Calculated properties

| Crystal | Symmetry | Case | Method | Result |
|---|---|---|---|---|
| MgZr3P | Pm-3m | - | MACE-MPA-0 (machine-learned potential) | atomic volume 23.5 A^3/atom |
| Zn2Cu | P4/nmm, tetragonal | lattice parameters set to Ag2Cu values | GGA-PBEsol | lowest optical phonon frequency at Γ (imaginary shown as negative) 35.97 cm-1 |